First-principles data

* amorphous HfO2 with 6.7 OH per nm², band of the O-H stretch of hydrogen-bonded OH bonded to two Hf (the lower in wavenumber of 2 such; one mode per cell) at the reacting site after the step O-H* + MoO2Cl2 → O-MoO2Cl* + HCl, 1.2 nm² cell: r2SCAN+rVV10 (remark: not checked against measurements; one small patch, and a learned potential made the glass; the product may have lower forms) per-cell infrared absorption intensity for light polarized normal to the surface 81 km/mol
* HfZrO4 in Pc, F on O's site next to Ti on Hf's site, polar orthorhombic phase, Hf and Zr in alternate (001) planes, charge +1, on the O site with 2 Hf at 2.04 to 2.13 Å and 1 Zr at 2.17 Å, atom: Hf with 6 O at 2.09 to 2.21 Å and 1 F at 2.11 Å, 2.1 Å from the defect: HSE06 ΔSCF on r2SCAN geometries (remark: such values missed their lab check, which had only other elements; the frozen core may make Hf's shifts 10 to 20% too large) Hf 4f core-level binding energy shift from the defect-free crystal 0.41 eV
* the reaction acac* + N2H4* → Hacac* + NH2NH* on Rh(100), Hacac: acetylacetone (enol), acac: acetylacetonate: harmonic transition-state theory on RPBE//rev-vdW-DF2 (remark: a lower minimum lies just before the saddle) log10(k_f/s⁻¹) at 200 °C, per site at unit coverages 7.0, log10(k_f/s⁻¹) at 300 °C, per site at unit coverages 7.9, log10(k_f/s⁻¹) at 400 °C, per site at unit coverages 8.5
* reaction Co(Me-amd)2* → Co(CH3NC(CH3)NCH2)(Me-amd)* + H* on Co/Si-terminated CoSi(100) precovered with 20.5 Co per nm², 1.56 nm² cell, Me-amd: N,N'-dimethylacetamidinate: harmonic transition-state theory on RPBE//rev-vdW-DF2 (remark: may include the slab's own magnetism; may be too fast, as any rise to the separated fragments isn't counted) log10(k_1/s⁻¹), forward step, T = 200 °C 2.3, log10(k_1/s⁻¹), forward step, T = 300 °C 4.1, log10(k_1/s⁻¹), forward step, T = 400 °C 5.3, log10 of the reactive sticking coefficient at 300 °C 0.0
* oxygen vacancy near the interface between amorphous Al2O3 and SnO(001), 2.6 Å from interface 2 in a-Al2O3, coordinated by 3 Al: HISS (remark: one site in one model; one charge is only metastable; the same calculation in HSE06 missed its lab check) thermodynamic charge-state transition energy (+1/0) from the valence band top of SnO -0.05 eV
* Ni (bulk) in Fm-3m, etch reaction Ni(s) + HCOOH(g) → Ni(HCOO)(g) + 0.5 H2(g): r2SCAN+rVV10 energy change of the overall reaction per etched atom 3.34 eV
* amorphous In-Ga-O with In:Ga = 1:5, O atom (bonded to 3 Ga; 3.37 Å from the defect) at interstitial H (charge +1; as a hydroxyl; nearest metals Ga at 2.3 Å, Ga at 2.5 Å, Ga at 2.5 Å, Ga at 2.7 Å and Ga at 3.2 Å): LAK on r2SCAN geometries (remark: such values missed their lab check; a learned potential made the glass) oxygen-17 quadrupolar coupling C_Q 5.05 MHz
* monoclinic ZrO2 in P21/c, Ge on Zr's site next to Ta on Zr's site, charge +1, atom: Ge with 6 O at 1.86 to 2.17 Å, part of the defect: r2SCAN meta-GGA net Bader charge on Ge in the ground state 2.48 e